Calculated properties

formula; space group; functional; result
GaLiK2F6; Fm-3m; DFT (r2SCAN); "ion-clamped dielectric constant 2.10; frequency of the lowest Γ-point optical mode 104 cm^-1; wavenumber of the highest vibrational mode at the Brillouin zone center with TO–LO splitting 542 cm^-1; mean infrared-active phonon frequency 197 cm^-1"
Cd2MgP2; P-3m1; DFT (r2SCAN); ion-clamped dielectric constant 11.86
HfTiO4; P2/c; DFT (r2SCAN); "ion-clamped dielectric constant 5.39; frequency of the lowest Γ-point optical mode 97 cm^-1; wavenumber of the highest vibrational mode at the Brillouin zone center with TO–LO splitting 817 cm^-1; mean infrared-active phonon frequency 149 cm^-1"
Th3O4Br4; C2/m; DFT (r2SCAN); "ion-clamped dielectric constant 3.65; frequency of the lowest Γ-point optical mode 34 cm^-1; wavenumber of the highest vibrational mode at the Brillouin zone center with TO–LO splitting 638 cm^-1; mean infrared-active phonon frequency 89 cm^-1"
LiCs2SbS4; I-42m; DFT (r2SCAN); ion-clamped dielectric constant 3.93
potassium hexafluorostannate(IV) (K2SnF6); P31c; DFT (r2SCAN); "ion-clamped dielectric constant 1.99; frequency of the lowest Γ-point optical mode 42 cm^-1; wavenumber of the highest vibrational mode at the Brillouin zone center with TO–LO splitting 592 cm^-1; mean infrared-active phonon frequency 113 cm^-1"
ScCdRbSe3; Cmcm; DFT-PBEsol; "ion-clamped dielectric constant 6.61; frequency of the lowest Γ-point optical mode 40 cm^-1; wavenumber of the highest vibrational mode at the Brillouin zone center with TO–LO splitting 262 cm^-1; summed width of the hyperbolic frequency windows 164 cm^-1; lowest polar transverse optical phonon frequency ω_TO 54 cm^-1"
Ga2Mg2SrN4; Cm; DFT (r2SCAN); "ion-clamped dielectric constant 5.48; wavenumber of the softest optical phonon 88 cm^-1; wavenumber of the highest vibrational mode at the Brillouin zone center with TO–LO splitting 737 cm^-1; Sr vibrational wavenumber (in phase with its own images) 129 cm^-1"
HgBi2Se2Cl4; Pnnm; DFT (r2SCAN); "ion-clamped dielectric constant 6.17; frequency of the lowest Γ-point optical mode 21 cm^-1; wavenumber of the highest vibrational mode at the Brillouin zone center with TO–LO splitting 259 cm^-1; mean infrared-active phonon frequency 32 cm^-1"
beryllium metaphosphate (BeP2O6); C2; DFT (r2SCAN); ion-clamped dielectric constant 2.16
SnCdTl2Se4; I-42m; DFT (r2SCAN); "ion-clamped dielectric constant 8.11; frequency of the lowest Γ-point optical mode 19 cm^-1; highest phonon frequency 248 cm^-1"
Th2Si(P2O7)3; P-1; DFT (r2SCAN); "ion-clamped dielectric constant 2.63; frequency of the lowest Γ-point optical mode 61 cm^-1; wavenumber of the highest vibrational mode at the Brillouin zone center with TO–LO splitting 1267 cm^-1"